Calculated properties

Calculations on trigonal Sr3VSi2O8 [P-3m1, No. 164] with DFT-r2SCAN yield a highest spin magnetic moment among all atomic sites of 2.353 μ_B.
Calculations on a Cs substitutional on Ba (Cs_Ba) (7-fold site) in orthorhombic Ba3VO6 [Cmc21, No. 36] (8.33% Cs) with DFT (LDA) (remark: doubtful) yield a highest spin magnetic moment among all atomic sites of 0.598 μ_B.
Calculations on a Nb substitutional on Al (Nb_Al) (site 3 of 3) in orthorhombic Al4CO4 [Cmc21, No. 36] (6.25% Nb) with TM (remark: doubtful: differences from other cells or methods may come from unequal k-meshes, smearings or other settings) yield a highest spin magnetic moment among all atomic sites of 1.199 μ_B.
Calculations on a Pt substitutional on Ag (Pt_Ag) (4-fold site) in monoclinic Ag2SiS3 [P21/c, No. 14] (12.5% Pt) with DFT-PBEsol (remark: doubtful: this method may have relaxed the cell to another structure than the given one) yield a highest spin magnetic moment among all atomic sites of 0.146 μ_B.
With PBEsol+D3(BJ), we obtain for tetragonal CeTeCl(100) surface [P4/nmm, No. 129] (4.4 Å film) a highest spin magnetic moment among all atomic sites of 0.951 μ_B.
Calculations on a neutral In vacancy (site 5 of 6) in In6AlP4As3 [Cm] (42-atom cell) with vdW-DF-C09 yield a highest spin magnetic moment among all atomic sites of 0.517 μ_B.
Calculations on orthorhombic CrPdAs(001) surface [Pnma, No. 62] (11.3 Å film) with DFT-PBEsol (remark: doubtful: the result may have an error that comes from the set-up or the analysis) yield a highest spin magnetic moment among all atomic sites of 3.130 μ_B.
With HISS, we obtain for GdSeO3Cl [Pnma] a highest spin magnetic moment among all atomic sites of 6.918 μ_B.